Calculated properties

Q: What does r²SCAN give for GaBeNS (R3m, rhombohedral)?
A: The compression modulus is 139 GPa.

Q: What does r²SCAN give for the (201) surface of NaCdSb (Pnma)?
A: The specific surface energy is 0.40 J/m^2.

Task: estimate the r²SCAN result for the (301) facet of intermetallic SmReCo (Imma, orthorhombic).
Answer: work function φ 3.29 eV

Q: What does r²SCAN give for intermetallic NbV2 (Fd-3m, cubic)?
A: The theoretical E_gap is 0.00 eV.